DFT results

- HfSn₃S₈ [R3̄m, No. 166], neutral Sn vacancy (V_{Sn}), 24-atom host supercell, chemical potentials taken from the elemental phases: PBEsol defect formation energy 2.36 eV
- (001) B20 ruthenium monosilicide surface, 16.6-Å-thick slab: PBE work function φ 4.69 eV
- InGaSe₂ [R3m, No. 160]: revPBE+D3(BJ) electron band mass 0.08 m0
- dibismuth tritelluride [R3̄m, No. 166]: PBE+D3(BJ) calculated E_g 0.25 eV [expt.: band gap 0.15 eV (0 K)]
- Hf₂ZrCN₂ [Pm, No. 6]: PET-OMat-S (machine-learned potential) isotropic shear modulus μ (Hill approximation) 151.7 GPa, E_VRH 375.8 GPa, Γ-point frequency of the computational cell's topmost phonon branch 612.8 cm⁻¹, energy of mixing ΔE_mix (reference states: Hf₃CN₂ and Zr₃CN₂, both in space group P21/m) -0.562 meV atom⁻¹, Poisson's ratio (Voigt–Reuss–Hill average) 0.239, isotropic aggregate V_P 6.299 km/s
- TiTaSi₄ [F222, No. 22], substitutional Al impurity at the Si site (Al_{Si}) (14-fold site), sublattice concentration 1/24: PBEsol (remark: doubtful: the average over energy may be far from the value at the Fermi level itself, and can even change the other way) electronic DOS in a window of about ±0.4 eV centered on the Fermi energy 0.267 states/eV per atom
- CdI2-type magnesium diiodide, nanosheet, thickness of 4 layers: PBE+D3(BJ) calculated E_g 3.58 eV
- NbNiAl₂ [I4̄m2, No. 119]: PBEsol average volume per atom 14.4 Å³ per atom
- CaF2 [Pmc21], (010) surface, 16.7 Å film: r2SCAN electron affinity 1.82 eV
- TaNbTiN₃ [P3, No. 143], neutral Ti vacancy (V_{Ti}), 36-atom host supercell: RPBE electronic DOS in a window of about ±0.4 eV centered on the Fermi energy 0.297 states/eV per atom
- SrPtSi [P213], (001) surface, 9.7 Å film: PBEsol electronic DOS in a window of about ±0.2 eV centered on the Fermi energy 0.530 states/eV per atom
- Ta₅NbC₂N₄ [Imm2, No. 44]: PET-OMat-S (machine-learned potential) isotropic shear modulus μ (Hill approximation) 170.4 GPa, E_VRH 428.2 GPa, Γ-point frequency of the computational cell's topmost phonon branch 733.1 cm⁻¹, energy of mixing ΔE_mix (reference states: Ta₃CN₂ and Nb₃CN₂, both in space group Amm2) -10.43 meV atom⁻¹, Poisson's ratio (Voigt–Reuss–Hill average) 0.256, isotropic aggregate V_P 6.402 km/s